- monoclinic ScZr6Zn2 (space group C2/m, no. 12): r2SCAN scandium 3d density of states at the Fermi energy per eV per scandium atom 0.87, zirconium 4d density of states at the Fermi energy per eV per zirconium atom 0.95, zinc 3d density of states at the Fermi energy per eV per zinc atom 0.013
- SrScBi2 (space group R-3m): r2SCAN+rVV10 strontium 4d density of states at the Fermi energy per eV per strontium atom 0.33, scandium 3d density of states at the Fermi energy per eV per scandium atom 0.27, bismuth 6s density of states at the Fermi energy per eV per bismuth atom 0.008, bismuth 6p density of states at the Fermi energy per eV per bismuth atom 0.73
- monoclinic Cu5MoCl12 (space group C2/m, no. 12): r2SCAN+U+rVV10 copper 3d density of states at the Fermi energy per eV per copper atom 0.69, molybdenum 4d density of states at the Fermi energy per eV per molybdenum atom 0.084, chlorine 3p density of states at the Fermi energy per eV per chlorine atom 0.17
- orthorhombic Co2NiPt3 (space group Cmmm, no. 65): r2SCAN cobalt 3d density of states at the Fermi energy per eV per cobalt atom 0.94, nickel 3d density of states at the Fermi energy per eV per nickel atom 0.98, platinum 5d density of states at the Fermi energy per eV per platinum atom 0.36
- monoclinic Ba3Fe2ScO8 (space group P2/c, no. 13): r2SCAN+U barium 5d density of states at the Fermi energy per eV per barium atom 0.030, iron 3d density of states at the Fermi energy per eV per iron atom 0.46, scandium 3d density of states at the Fermi energy per eV per scandium atom 0.050, oxygen 2p density of states at the Fermi energy per eV per oxygen atom 0.44
- LaAg3Ga (space group Cmcm): r2SCAN lanthanum 5d density of states at the Fermi energy per eV per lanthanum atom 0.98, lanthanum 4f density of states at the Fermi energy per eV per lanthanum atom 0.11, silver 4d density of states at the Fermi energy per eV per silver atom 0.062, gallium 4s density of states at the Fermi energy per eV per gallium atom 0.056, gallium 4p density of states at the Fermi energy per eV per gallium atom 0.65
- orthorhombic Pd3Te2 (space group Ibam, no. 72): r2SCAN palladium 4d density of states at the Fermi energy per eV per palladium atom 0.46, tellurium 5s density of states at the Fermi energy per eV per tellurium atom 0.055, tellurium 5p density of states at the Fermi energy per eV per tellurium atom 0.64
- orthorhombic Fe5SiC (space group Cmc21, no. 36): r2SCAN iron 3d density of states at the Fermi energy per eV per iron atom 0.54, silicon 3p density of states at the Fermi energy per eV per silicon atom 0.19, carbon 2p density of states at the Fermi energy per eV per carbon atom 0.16
- monoclinic AgCuSe4 (space group P2/c, no. 13): r2SCAN silver 4d density of states at the Fermi energy per eV per silver atom 0.031, copper 3d density of states at the Fermi energy per eV per copper atom 0.086, selenium 4p density of states at the Fermi energy per eV per selenium atom 0.11
- orthorhombic ZrNbB3 (space group Cmcm, no. 63): r2SCAN zirconium 4d density of states at the Fermi energy per eV per zirconium atom 0.21, niobium 4d density of states at the Fermi energy per eV per niobium atom 0.39, boron 2p density of states at the Fermi energy per eV per boron atom 0.047
- monoclinic Sr5Au2Bi5 (space group C2/m, no. 12): r2SCAN+rVV10 strontium 4d density of states at the Fermi energy per eV per strontium atom 0.24, gold 5d density of states at the Fermi energy per eV per gold atom 0.057, bismuth 6s density of states at the Fermi energy per eV per bismuth atom 0.016, bismuth 6p density of states at the Fermi energy per eV per bismuth atom 0.52
- monoclinic Y3Rh2Sn4 (space group C2/m, no. 12): r2SCAN yttrium 4d density of states at the Fermi energy per eV per yttrium atom 0.77, rhodium 4d density of states at the Fermi energy per eV per rhodium atom 0.57, tin 5s density of states at the Fermi energy per eV per tin atom 0.023, tin 5p density of states at the Fermi energy per eV per tin atom 0.28
- LaFeNi3Cu (space group P-6m2): r2SCAN lanthanum 5d density of states at the Fermi energy per eV per lanthanum atom 0.47, lanthanum 4f density of states at the Fermi energy per eV per lanthanum atom 0.079, iron 3d density of states at the Fermi energy per eV per iron atom 0.76, nickel 3d density of states at the Fermi energy per eV per nickel atom 0.49, copper 3d density of states at the Fermi energy per eV per copper atom 0.14
- tetragonal NbW4Si10 (space group I4/mmm, no. 139): r2SCAN niobium 4d density of states at the Fermi energy per eV per niobium atom 0.65, tungsten 5d density of states at the Fermi energy per eV per tungsten atom 0.27, silicon 3p density of states at the Fermi energy per eV per silicon atom 0.045
- tetragonal CaLaCuAl7 (space group P4mm, no. 99): r2SCAN calcium 3d density of states at the Fermi energy per eV per calcium atom 0.23, lanthanum 5d density of states at the Fermi energy per eV per lanthanum atom 0.38, lanthanum 4f density of states at the Fermi energy per eV per lanthanum atom 0.11, copper 3d density of states at the Fermi energy per eV per copper atom 0.053, aluminum 3p density of states at the Fermi energy per eV per aluminum atom 0.18
- tetragonal NbNiRhPt (space group I-4m2, no. 119): r2SCAN niobium 4d density of states at the Fermi energy per eV per niobium atom 0.65, nickel 3d density of states at the Fermi energy per eV per nickel atom 1.12, rhodium 4d density of states at the Fermi energy per eV per rhodium atom 0.61, platinum 5d density of states at the Fermi energy per eV per platinum atom 0.35